Simulation summary

Ti4N5 (I4/m) was studied in PET-OMat-S (machine-learned potential), where its mean atomic volume equals 10.3 Å³ per atom. Nb2Cr4Mo3 (P-3m1) was studied in r²SCAN, where its theoretical density equals 8.809 g/cm3, its ⟨dNN⟩ equals 2.599 Å, its unit-cell parameter a equals 4.306 Å, its lattice parameter c equals 8.000 Å and its average distance from the Cr site to its 8 nearest neighbors equals 2.634 Å. Within r²SCAN, Mn2Co3Zn (P-3m1) is found to have an electronic DOS in a window of about ±0.4 eV centered on the Fermi energy of 0.907 states/eV per atom, a spin polarization around the Fermi energy of -25.17 % and a maximum atom-resolved spin moment of 3.269 Bohr magnetons. GeO (germanium monoxide) (P4/nmm) was studied in TASK, where its energy at which optical absorption first reaches 10 per micrometre equals 3.443 eV, its reflectance R at λ = 589 nm equals 19.32 %, its real refractive index (589 nm) equals 2.568, its optical constant k at λ = 589 nm equals 0.000, its real refractive index (193 nm) equals 2.462 and its optical constant k at λ = 193 nm equals 1.235. As measured, GeO (amorphous) has a refractive index of 1.78. Within GGA-PBEsol, TiAlMo12 (P2/m) (at 3 GPa) is found to have a theoretical VBM–CBM gap of 0.00 eV. Within r²SCAN, Rh5Al3 (Cmmm) is found to have a formation energy from the elements of -0.79 eV atom⁻¹. Within GGA-PBEsol, Cd2SeTe (P-4m2) (+3% uniaxial strain along [100], other dimensions held) is found to have a lowest q = 0 optical phonon frequency ν_opt (minus sign if imaginary) of 40.91 1/cm. Within GGA-PBEsol, Y2S2Se (Immm) is found to have a Debye temperature derived from elastic moduli of 284.9 K.